Computed values

rev-vdW-DF2 predicts that the elementary step Ta(cyclo[CCHCHCHCH])* → Ta* + cyclo[CCHCHCHCH]* over TaSi2(10-12) with Si termination has a Ta-C bond length in the transition state (breaking bond) of 3.27 Å, a magnitude of the TS imaginary frequency with the slab atoms held fixed of 80 cm-1, a Bader charge on the adsorbate in the transition state (net) of -0.31 e and a ΔE_ZPE‡ for the forward reaction of -0.06 eV.

rev-vdW-DF2 gives the reaction Ta(CH3)* → Ta* + CH3* on N-terminated ε-TaN(10-11) a Ta-C bond length in the transition state (breaking bond) of 2.65 Å, a magnitude of the TS imaginary frequency with the slab atoms held fixed of 87 cm-1, a Bader charge on the adsorbate in the transition state (net) of 0.49 e and a ΔE_ZPE‡ for the forward reaction of 0.00 eV.

rev-vdW-DF2 predicts that Ta(CH3)Cl2* dissociation to TaCl2* + CH3* on Al3Ta(110)-Al has a Ta-C bond length in the transition state (breaking bond) of 3.99 Å, a magnitude of the TS imaginary frequency with the slab atoms held fixed of 34 cm-1, a Bader charge on the adsorbate in the transition state (net) of -1.55 e and a ΔE_ZPE‡ for the forward reaction of -0.03 eV.